DFT results

Li<sub>2</sub>BaMg<sub>2</sub>Si<sub>2</sub> in R-3m by DFT-r2SCAN -> depth of absorption at 30.4 nm by TDDFT 181.7 nm, depth of absorption at 58.4 nm by TDDFT 26.1 nm, reflectance at 30.4 nm by TDDFT 0.10 %, reflectance at 58.4 nm by TDDFT 1.5 %, depth of absorption at 30.4 nm over that at 58.4 nm 7.0
trirutile Cr<sub>2</sub>WO<sub>6</sub> by r2SCAN+U -> formation energy -2.3 eV per atom
Li2SnGeO4 in Cm by DFT-r2SCAN -> calculated band gap 3.4 eV
TiTcH<sub>3</sub> in P4/nmm by DFT-r2SCAN -> density 6.46 g/cm³, energy above competing phases 59 meV/atom, cohesive energy 3.89 eV/atom, states at Fermi level 0.40 per eV per atom
K<sub>2</sub>TeI<sub>2</sub>Cl<sub>4</sub> in C2/m by r2SCAN+rVV10 -> density 3.35 g/cm³, energy above competing phases 22 meV/atom, cohesive energy 2.67 eV/atom
BaAl<sub>3</sub>Si in I4mm by DFT-r2SCAN -> formation energy -0.3 eV per atom
LiTaOF<sub>4</sub> in P1 by DFT-r2SCAN -> density 5.02 g/cm³, energy above competing phases 19 meV/atom, cohesive energy 5.65 eV/atom
CsAgI<sub>2</sub> in I-4m2 by r2SCAN+rVV10 -> calculated band gap 2.8 eV
3R-Ta<sub>2</sub>CS<sub>2</sub> by r2SCAN+rVV10 -> density 9.20 g/cm³, energy above competing phases 44 meV/atom, cohesive energy 7.10 eV/atom, states at Fermi level 0.14 per eV per atom
Pt<sub>3</sub>Pb<sub>2</sub>Te<sub>2</sub> in P-3m1 by r2SCAN+rVV10 -> density 12.82 g/cm³, energy above competing phases 55 meV/atom, cohesive energy 4.54 eV/atom, states at Fermi level 0.43 per eV per atom
CaCuH<sub>3</sub> in Pm-3m by isotropic Eliashberg theory in PBEsol -> superconducting temperature by isotropic Eliashberg theory 0.0 K
Na2Te3 in Immm by DFT-HSE06 -> calculated least direct gap 1.25 eV